DFT results

[PBEsol] N4NbTaZr2 (space group P-6m2, #187): heat of formation = -1.69 eV atom⁻¹
[MACE-MPA-0 (machine-learned potential)] O6Pb2RuSn (space group C2/m, #12): volume = 13.4 Å³/atom
[PBE] CoNiSi4 (space group P4/mmm): average DOS within approximately ±0.4 eV of the Fermi level = 0.201 states/eV per atom, relative energy vs. R-3m ordering = -3.404 meV/atom
[PBE+U] CuCo5O8 (space group R-3m): volume = 9.8 Å³/atom
[PBEsol] Fe2MnNi5Pt4 (space group Pmm2, #25), uniaxial [100] strain of +1.5%: volume = 12.5 Å³/atom
[GFN1-xTB (tight binding)] 6H-CGe, input structure: variant 2 in space group P63mc: volume = 12.4 Å³/atom
[PBE] Al3As3GaP (space group R3m, #160): a-axis lattice constant = 4.015 Å, lattice constant c = 39.33 Å, D_calc = 3.686 g/cc, mean nearest-neighbor separation = 2.444 Å, shortest bond length from Al to its first coordination sphere = 2.389 Å, longest Al–X distance (X = first-shell neighbor) = 2.482 Å
[PET-OMAD-S (machine-learned potential)] B2 PdAl (space group Pm-3m): volume = 14.1 Å³/atom